First-principles data

BiAlO3 in P63/mmc
functional: r²SCAN
theoretical smallest direct gap: 2.012 eV

PbSn₃S₂Se₂, isolated sheet
functional: PBE0@PBE
theoretical smallest direct gap: 2.318 eV

Ge4SSe3 in Pm
functional: GLLB-SC
theoretical smallest direct gap: 1.940 eV

ScInN2 in P4/mmm
functional: GGA-PBE
theoretical smallest direct gap: 0.518 eV

yttrium(III) oxide in P2₁/m
functional: GGA-PBEsol
theoretical smallest direct gap: 2.733 eV
measured: Y2O3 (Ia-3): band gap = 5.5 eV

Al₂InP₂As in P3m1
functional: PW91
theoretical smallest direct gap: 1.655 eV

AZTS in I-42m
functional: GGA-PBE
theoretical smallest direct gap: 0.230 eV

YCd4SbO4 in P4/mmm, at 5 GPa
functional: GGA-PBEsol
remark: doubtful: the gap is so narrow that the bands may be crossed or inverted
theoretical smallest direct gap: 0.196 eV

PtZrS₂Se₂, isolated sheet
functional: HSE06@PBE
theoretical smallest direct gap: 1.790 eV

KLaHfTiO6 in Pmm2
functional: GGA-PBEsol
theoretical smallest direct gap: 2.484 eV

γ-germanium(IV) nitride in Fd-3m
functional: HSE06@PBE
theoretical smallest direct gap: 3.486 eV

rhombohedral barium titanium oxide in R3m, +2.4% (0001) biaxial strain
functional: GW (G0W0 from LDA)
theoretical smallest direct gap: 4.933 eV
measured: unstrained BaTiO3 (tetragonal, P4mm): smallest direct gap = 3.05 eV (single crystal, 298 K, from k^2 extrapolation, optical absorption edge)

ordered HfS₁.₂Se₀.₈ in P-3m1, P-3m1 site ordering, fraction of unlike pairs = 20%
functional: HSE06@PBE
theoretical smallest direct gap: 1.911 eV

strontium titanium oxide in P6₃/mmc
functional: HSE
theoretical smallest direct gap: 3.330 eV
measured: SrTiO3 (cubic perovskite): smallest direct gap = 3.75 eV (298 K, Gamma-Gamma)

Sn₂BiNaO₆ in C2/m
functional: HSE06@PBE
theoretical smallest direct gap: 3.374 eV

HfTiO4 in P-4m2
functional: GW (G0W0 from PBE)
theoretical smallest direct gap: 3.967 eV

PtTiS₄ in P2/m
functional: GGA-PBE
theoretical smallest direct gap: 0.515 eV

ferroelectric orthorhombic hafnium dioxide, +2.4% strain along [100], no Poisson relaxation
functional: HSE06@PBE
theoretical smallest direct gap: 6.488 eV
measured: unstrained HfO2 (phase not stated): smallest direct gap = 5.9 eV

TiZrCa₂O₆ in P4/mmm
functional: LAK
theoretical smallest direct gap: 2.594 eV

Al₃PAs₂ in Cmc2₁, +1.5% axial strain in the [010] direction
functional: PBEsol+D3
theoretical smallest direct gap: 1.767 eV

ordered AlP₀.₂₅Sb₀.₇₅ in P-4m2, under +3% shear between [001] and [110]
functional: HSE06@PBE
theoretical smallest direct gap: 1.334 eV

NbTa₃Se₁₆I₂ in F222
functional: GGA-PBEsol
theoretical smallest direct gap: 0.197 eV

ZrHfPb₂O₆ in Fm-3m
functional: GGA-PBEsol
theoretical smallest direct gap: 2.381 eV

Cs2Tl2I3Cl3 in R3m, -1% biaxial strain in the (0001) plane
functional: DFT-LDA
theoretical smallest direct gap: 0.736 eV

HfGe₂TiO₈ in C2/m
functional: GW (G0W0 from PBE)
theoretical smallest direct gap: 3.127 eV

MoWSe₂Te₂ in P-6m2
functional: HSE
theoretical smallest direct gap: 1.083 eV

ordered Ga₀.₅Al₀.₅N in P3m1, +2.4% axial strain in the [1-100] direction
functional: GGA-PBE
theoretical smallest direct gap: 2.451 eV

Mg2ZnO3 in P-3m1, -1% uniaxial strain along [0001]
functional: GGA-PBEsol
theoretical smallest direct gap: 3.192 eV

ordered CuI₀.₂₅Cl₀.₇₅ in P-43m, -3% (111) biaxial strain, out-of-plane dimension fixed
functional: GGA-PBEsol
theoretical smallest direct gap: 0.489 eV

Y₂AsPO₈ in I-4m2
functional: LAK
theoretical smallest direct gap: 5.210 eV

SiC₇ in P-43m, +2.4% (001) biaxial strain, out-of-plane dimension fixed
functional: GGA-PBEsol
theoretical smallest direct gap: 2.350 eV

PtNa₂H₆ in Fm-3m, +3% (001) biaxial strain, out-of-plane dimension fixed
functional: LDA (VWN)
theoretical smallest direct gap: 4.052 eV